Computed values

We ran r²SCAN on Ag2BiAlS4 (Pmn2_1) and found that its modulus of rigidity is 12.6 GPa, its elastic modulus (E) is 34.8 GPa, its Poisson ratio is 0.38, its ρ is 5.04 g/cc, its incompressibility K is 40.7 GPa and its universal anisotropic index is 1.4.
When Sr4CaB3N6 (Im-3m) is calculated with r²SCAN, the modulus of rigidity is 40.1 GPa, the elastic modulus (E) is 104 GPa, the Poisson ratio is 0.30, the ρ is 3.84 g/cc, the incompressibility K is 84.9 GPa and the universal anisotropic index is 0.07.
When Y2Pt3Si (R-3m) is calculated with r²SCAN, the modulus of rigidity is 78.1 GPa, the elastic modulus (E) is 202 GPa, the Poisson ratio is 0.30, the ρ is 12.2 g/cc, the incompressibility K is 165 GPa and the universal anisotropic index is 0.50.
When ordered TiTa0.5Nb0.5 (F-43m) is calculated with r²SCAN, the modulus of rigidity is 29.0 GPa, the elastic modulus (E) is 81.5 GPa, the Poisson ratio is 0.40, the ρ is 8.66 g/cc, the incompressibility K is 143 GPa and the universal anisotropic index is 0.06.
We ran r2SCAN+rVV10 on MnInAlTe4 (I-4) and found that its modulus of rigidity is 15.1 GPa, its elastic modulus (E) is 38.7 GPa, its Poisson ratio is 0.28, its ρ is 5.06 g/cc, its incompressibility K is 29.8 GPa and its universal anisotropic index is 1.0.
When C12H8Cl2MnN4 (P2_1/c) is calculated with r2SCAN+rVV10, the modulus of rigidity is 5.1 GPa, the elastic modulus (E) is 14.0 GPa, the Poisson ratio is 0.36, the ρ is 1.79 g/cc, the incompressibility K is 16.4 GPa and the universal anisotropic index is 3.3.
When Ba2NdAlO5 (P21) is calculated with r²SCAN, the modulus of rigidity is 40.7 GPa, the elastic modulus (E) is 102 GPa, the Poisson ratio is 0.25, the ρ is 5.78 g/cc, the incompressibility K is 65.4 GPa and the universal anisotropic index is 0.57.
We ran r2SCAN+rVV10 on Ag2HgGeTeSe3 (Cm) and found that its modulus of rigidity is 12.6 GPa, its elastic modulus (E) is 33.9 GPa, its Poisson ratio is 0.35, its ρ is 6.53 g/cc, its incompressibility K is 36.4 GPa and its universal anisotropic index is 1.1.
We ran r²SCAN on La3Ga4Cl (I4/mcm) and found that its modulus of rigidity is 51.0 GPa, its elastic modulus (E) is 123 GPa, its Poisson ratio is 0.20, its ρ is 6.33 g/cc, its incompressibility K is 68.4 GPa and its universal anisotropic index is 0.22.
We ran r²SCAN on VMn2CoIr2Ga2 (P-4m2) and found that its modulus of rigidity is 85.6 GPa, its elastic modulus (E) is 222 GPa, its Poisson ratio is 0.30, its ρ is 11.5 g/cc, its incompressibility K is 183 GPa and its universal anisotropic index is 1.5.
When pyrochlore Ca2Ta2O7 is calculated with r²SCAN, the modulus of rigidity is 108 GPa, the elastic modulus (E) is 266 GPa, the Poisson ratio is 0.23, the ρ is 6.48 g/cc, the incompressibility K is 164 GPa and the universal anisotropic index is 0.06.
When CaY5 (Cm) is calculated with r²SCAN, the modulus of rigidity is 24.7 GPa, the elastic modulus (E) is 60.4 GPa, the Poisson ratio is 0.22, the ρ is 3.89 g/cc, the incompressibility K is 36.1 GPa and the universal anisotropic index is 0.07.
When BaZn2Ti2O7 (Imm2) is calculated with r²SCAN, the modulus of rigidity is 37.6 GPa, the elastic modulus (E) is 101 GPa, the Poisson ratio is 0.34, the ρ is 5.21 g/cc, the incompressibility K is 85.6 GPa and the universal anisotropic index is 4.9.
When CdCl2-type NiI2 (R-3m) is calculated with r2SCAN+U+rVV10, the modulus of rigidity is 15.0 GPa, the elastic modulus (E) is 37.3 GPa, the Poisson ratio is 0.24, the ρ is 5.79 g/cc, the incompressibility K is 20.5 GPa and the universal anisotropic index is 3.1. When it is measured, the density is 5.834 g/cm³ (CdCl2 type, 298 K) and the bulk modulus is 27.7 GPa (300 K, Birch-Murnaghan fit, high-pressure X-ray diffraction).
We ran r²SCAN on BaAuSn3 (I4mm) and found that its modulus of rigidity is 23.0 GPa, its elastic modulus (E) is 60.6 GPa, its Poisson ratio is 0.32, its ρ is 8.02 g/cc, its incompressibility K is 56.0 GPa and its universal anisotropic index is 0.15.
We ran r²SCAN on AgReF6 (R-3) and found that its modulus of rigidity is 5.2 GPa, its elastic modulus (E) is 13.9 GPa, its Poisson ratio is 0.35, its ρ is 5.49 g/cc, its incompressibility K is 14.9 GPa and its universal anisotropic index is 7.8.